Computed values

At the HSE06 (relaxed in HSE06) + transition-state theory with r2SCAN prefactors level, H_i in a melt-quenched a-InGaZnO<sub>4</sub> model, dT/dt = -270 K/ps during the quench (structure 3, 168 atoms per cell) (remark: a learned potential made the glass; the activation energy is too high, to judge by measurements) shows an activation energy E<sub>a</sub> for diffusion of the defect with charge +1 between 100 and 400 °C of 1.58 eV and a log10 of the diffusion prefactor in cm²/s (charge +1, 100 to 400 °C) of -1.1.
At the DD-PBE0 + transition-state theory with r2SCAN prefactors level, oxygen vacancy (V_O) in amorphous indium gallium zinc oxide with In:Ga:Zn = 4:1:1 (structure 6, 174 atoms per cell) (remark: a learned potential made the glass; not checked against measurements) shows an activation energy E<sub>a</sub> for diffusion of the defect with charge +2 between 100 and 400 °C of 0.98 eV and a log10 of the diffusion prefactor in cm²/s (charge +2, 100 to 400 °C) of -1.3.
According to HSE06 + transition-state theory with r2SCAN prefactors, interstitial H in amorphous In-Ga-Zn oxide (In:Ga:Zn = 1:4:1) (174-atom sample no. 3) (remark: a learned potential made the glass; the activation energy is too high, to judge by measurements) has an activation energy E<sub>a</sub> for diffusion of the defect with charge +1 between 100 and 400 °C of 1.31 eV and a log10 of the diffusion prefactor in cm²/s (charge +1, 100 to 400 °C) of -1.8.
At the HISS + transition-state theory with r2SCAN prefactors level, interstitial hydrogen in amorphous indium gallium oxide (In:Ga = 3:1) (structure 8, 180 atoms per cell) (remark: a learned potential made the glass; the activation energy is too high, to judge by measurements) shows an activation energy E<sub>a</sub> for diffusion of the defect with charge +1 between 100 and 400 °C of 1.59 eV and a log10 of the diffusion prefactor in cm²/s (charge +1, 100 to 400 °C) of -1.4.
According to HISS + transition-state theory with r2SCAN prefactors, V_O in amorphous In-Zn-O (In:Zn = 1:3 at. ratio) (structure 5, 153 atoms per cell) (remark: a learned potential made the glass; not checked against measurements) has an activation energy E<sub>a</sub> for diffusion of the defect with charge +2 between 100 and 400 °C of 1.79 eV and a log10 of the diffusion prefactor in cm²/s (charge +2, 100 to 400 °C) of 1.8.
At the r2SCAN + transition-state theory level, interstitial hydrogen in amorphous indium zinc oxide (In:Zn = 2:1) (structure 1, 168 atoms per cell) (remark: a learned potential made the glass; the activation energy is too high, to judge by measurements) shows an activation energy E<sub>a</sub> for diffusion of the defect with charge +1 between 100 and 400 °C of 1.16 eV and a log10 of the diffusion prefactor in cm²/s (charge +1, 100 to 400 °C) of -1.2.
At the HISS + transition-state theory with r2SCAN prefactors level, interstitial H in amorphous In-Ga-Zn oxide (In:Ga:Zn = 1:3:2) (168-atom sample no. 2) (remark: a learned potential made the glass; the activation energy is too high, to judge by measurements) shows an activation energy E<sub>a</sub> for diffusion of the defect with charge +1 between 100 and 400 °C of 1.40 eV and a log10 of the diffusion prefactor in cm²/s (charge +1, 100 to 400 °C) of -0.7.
According to HSE06 (relaxed in HSE06) + transition-state theory with r2SCAN prefactors, interstitial H in amorphous Ga-Zn oxide (Ga:Zn = 1:5) (150-atom sample no. 3) (remark: a learned potential made the glass; the activation energy is too high, to judge by measurements) has an activation energy E<sub>a</sub> for diffusion of the defect with charge +1 between 100 and 400 °C of 0.96 eV and a log10 of the diffusion prefactor in cm²/s (charge +1, 100 to 400 °C) of -1.6.
According to HSE06 (relaxed in HSE06) + transition-state theory with r2SCAN prefactors, oxygen vacancy (V_O) in amorphous indium gallium zinc oxide with In:Ga:Zn = 1:3:6 (structure 2, 154 atoms per cell) (remark: a learned potential made the glass; not checked against measurements; corrected for the glass's own relaxation) has an activation energy E<sub>a</sub> for diffusion of the defect with charge +2 between 100 and 400 °C of 1.82 eV and a log10 of the diffusion prefactor in cm²/s (charge +2, 100 to 400 °C) of -0.6.
At the HSE06 (relaxed in HSE06) + transition-state theory with r2SCAN prefactors level, an O vacancy in amorphous In-Ga-Zn oxide (In:Ga:Zn = 2:1:3) (162-atom sample no. 3) (remark: a learned potential made the glass; not checked against measurements; a lower path may be missing) shows an activation energy E<sub>a</sub> for diffusion of the defect with charge +2 between 100 and 400 °C of 1.41 eV and a log10 of the diffusion prefactor in cm²/s (charge +2, 100 to 400 °C) of -0.8.
According to r2SCAN + transition-state theory, interstitial hydrogen in amorphous indium zinc oxide (In:Zn = 1:1) (structure 3, 162 atoms per cell) (remark: a learned potential made the glass; the activation energy is too high, to judge by measurements) has an activation energy E<sub>a</sub> for diffusion of the defect with charge +1 between 100 and 400 °C of 1.01 eV and a log10 of the diffusion prefactor in cm²/s (charge +1, 100 to 400 °C) of -1.3.
At the DD-PBE0 + transition-state theory with r2SCAN prefactors level, oxygen vacancy (V_O) in amorphous indium gallium zinc oxide with In:Ga:Zn = 1:1:4 (average over samples) (remark: a learned potential made the glass; not checked against measurements) shows an activation energy E<sub>a</sub> for diffusion of the defect with charge +2 between 100 and 400 °C of 1.57 eV.
According to HSE06 + transition-state theory with r2SCAN prefactors, interstitial hydrogen in amorphous gallium zinc oxide (Ga:Zn = 2:1) (structure 3, 168 atoms per cell) (remark: a learned potential made the glass; the activation energy is too high, to judge by measurements) has an activation energy E<sub>a</sub> for diffusion of the defect with charge +1 between 100 and 400 °C of 1.28 eV and a log10 of the diffusion prefactor in cm²/s (charge +1, 100 to 400 °C) of -1.8.
According to r2SCAN + transition-state theory, oxygen vacancy (V_O) in amorphous indium gallium zinc oxide with In:Ga:Zn = 5:1:3 (structure 2, 168 atoms per cell) (remark: a learned potential made the glass; not checked against measurements; corrected for the glass's own relaxation) has an activation energy E<sub>a</sub> for diffusion of the defect with charge +2 between 100 and 400 °C of 1.14 eV and a log10 of the diffusion prefactor in cm²/s (charge +2, 100 to 400 °C) of -2.4.
At the r2SCAN + transition-state theory level, V_O in amorphous In-Zn-O (In:Zn = 5:1 at. ratio) (structure 3, 174 atoms per cell) (remark: a learned potential made the glass; not checked against measurements; corrected for the glass's own relaxation) shows an activation energy E<sub>a</sub> for diffusion of the defect with charge +2 between 100 and 400 °C of 1.12 eV and a log10 of the diffusion prefactor in cm²/s (charge +2, 100 to 400 °C) of -0.7.
At the HSE06 + transition-state theory with r2SCAN prefactors level, V_O in amorphous In-Zn-O (In:Zn = 1:5 at. ratio) (structure 3, 150 atoms per cell) (remark: a learned potential made the glass; not checked against measurements; corrected for the glass's own relaxation; a lower path may be missing) shows an activation energy E<sub>a</sub> for diffusion of the defect with charge +2 between 100 and 400 °C of 1.16 eV and a log10 of the diffusion prefactor in cm²/s (charge +2, 100 to 400 °C) of -1.5.